PBEsol gives In randomly substituted for Si in TiSi2 (titanium silicide) (space group Fddd) (4% of Si sites, equivalent to 2.9 per 100 total lattice sites) a root mean square deviation (RMSD) of atomic positions from the lattice sites of 0.06 Å and a maximum principal strain relative to the perfect crystal at equal volume, in any cell, ±2 percentage points of 0.1 %.
r²SCAN gives C substituting for As at the As core of a 30° Shockley partial in AlAs (aluminum arsenide) (space group F-43m) (Burgers vector 1/6⟨112⟩, line along ⟨110⟩, glide plane (111), core structure: glide set, with its core atoms paired along the line, one defect per 16.1 Å of line) a d_min(C–X) in bulk, X = any neighboring atom, charge state -1 of 2.02 Å and a net charge on the carbon atom from Löwdin population analysis, for the bulk defect with total charge -1 of -1.05 e.
r²SCAN gives an In atom (bonded to 5 O; 3.67 Å from the defect) at interstitial H (charge -1; as a hydroxyl; nearest metals Ga at 2.3 Å, Ga at 2.4 Å, Ga at 2.6 Å, Ga at 3.0 Å and In at 3.3 Å) in amorphous oxide of In and Ga in the atomic ratio 1:2 (remark: not checked against measurements; a learned potential made the glass; metals trap two of the electrons, and in HSE06 such forms are almost never as stable as charge +1; without the cell's charged background, about 0.2 eV higher per unit of positive charge; with the core hole its sign may differ) an In 1s binding energy shift in the initial-state approximation, relative to the In mean in the pristine film of -0.02 eV and an In 1s binding energy shift in the initial-state approximation, relative to the same atom without the defect of 0.04 eV.
r2SCAN molecular dynamics gives a primary O recoil in HfO2 (hafnium oxide) (monoclinic baddeleyite, a < b < c, β = 99°, 3-fold coordinated by Hf, 192-atom cell at 0 K, recoil about 3° off [-100] and 59° from the nearest bond direction, path passing 1.0 Å from the Hf atom 3.4 Å ahead, single trajectory at 42.8 eV recoil energy) (remark: the pseudopotentials are a few % off in the closest collision) a PKA displacement at t = 2.48 fs of 0.56 Å, a PKA displacement at t = 3.98 fs of 0.88 Å, a PKA displacement at t = 5.53 fs of 1.20 Å, a PKA displacement at t = 8.27 fs of 1.73 Å, a PKA displacement at t = 12.55 fs of 2.40 Å and a PKA displacement at t = 18.43 fs of 2.44 Å.
harmonic transition-state theory on RPBE//rev-vdW-DF2 predicts that the reaction Rh(C2H4)2(Cp)* → Rh(C2H4)(Cp)* + C2H4* on Rh(111) precovered with 12.7 H per nm² (1.57 nm² cell) (remark: any barrier to entering the layer is left out; only an estimate, as no saddle converged; may be too fast, as any rise to the separated fragments isn't counted) has a log10 of the reactive sticking probability at 300 °C, assuming no blocking by the layer of -16.1.
optB88-vdW//rev-vdW-DF2 gives the reaction Al(CH3)2Cl* → Al(CH3)2* + Cl* on Al-terminated γ-TiAl(110) precovered with 7.3 Br per nm² (A = 1.37 nm²) (remark: the same calculation in rev-vdW-DF2 missed its lab check on clean surfaces' barriers; the surface itself rearranges; the layer has a lower arrangement that the search missed; may include a further rebuilding of the surface) a forward activation barrier from the adsorbed reactant of 0.55 eV.
ωB97X-D3(BJ) gives the gas-phase silylation Cu(acac)2 + SiHCl3 → Cu(SiCl3)(acac) + Hacac (Hacac: acetylacetone (enol), acac: acetylacetonate) a r_Cu–Si (new bond in product 1) of 2.27 Å, a BO_Mayer(Cu–Si) of the new bond in product 1 of 0.91, a Hirshfeld charge of Cu in the first product of 0.51 e, a r(H–O) for the bond formed in the second product of 1.01 Å and a Mayer's bond order for the new hydrogen-oxygen bond in the second-listed product of 0.86.
BEEF-vdW on rescaled rev-vdW-DF2 geometries predicts that N ingress at the Al-terminated (110) face of Al3Ti (1.4 × 10¹⁴ N atoms/cm², migration from the most favorable site no deeper than 2.15 Å to the most favorable one 2.15–5 Å deep) (remark: not checked against measurements) has a zero-point-exclusive overall barrier height of 1.51 eV.
rev-vdW-DF2 gives the loss of one H atom from adsorbed CH3 to the Co/Si-terminated CoSi2(110) surface, leaving CH2* and H* (remark: this method missed its lab check) a forward activation barrier from the adsorbed reactant of 0.61 eV.
HSE06-D3(BJ)//r2SCAN+rVV10 gives the reaction Sn* + 4 F* + TMEDA(g) → Sn vacancy + SnF4(TMEDA)(g) (TMEDA = tetramethylethylenediamine) at a top Sn atom (originally bonded to 5 O and 1 F) on fluorinated rutile SnO2(110), with 9.3 F per nm² (1.29 nm² cell) (remark: not checked against measurements; sensitive to the slab's thickness) an overall reaction energy per removed atom of 3.34 eV.
r2SCAN+rVV10 predicts that SiMe3Cl adsorbed on bare anatase TiO2(001) (0.78 intact molecules per nm²) (remark: not checked against measurements; the real surface's reconstruction is left out; the surface is metastable, as it has a lower form; at best metastable, as a reacted form is lower in r2SCAN+rVV10) has an electronic adsorption energy ΔE_ads, exothermic negative of -0.75 eV.
RPBE//r2SCAN+rVV10 predicts that the reaction H2S(g) → S(surface) + H2(g) on niobium (110) surface, bare before adsorption, with 1.1 × 10¹⁴ S atoms/cm² adsorbed (cell area 0.92 nm²) (remark: r2SCAN+rVV10 missed its lab check) has a coverage-averaged reaction energy, 0 → this coverage of -2.94 eV.